With DFT (r2SCAN), we obtain for an isolated La atom dissolved in compacted a-SiO$_{2}$ (for q = +1, averaged over cells with only the lowest-energy site of each counted) (remark: this method missed its lab check; the glass is a bond-switching model) a distance from La to its nearest atom of 2.14 Å.